DFT results

| compound | case | functional | electronic adsorption energy ΔE_ads, exothermic negative [eV] |
|---|---|---|---|
| HNEtMe adsorbed on bare α-Al2O3(0001) | non-dissociative adsorption, θ = 0.73 nm⁻² | HSE06-D3//r2SCAN+rVV10 | -2.35 |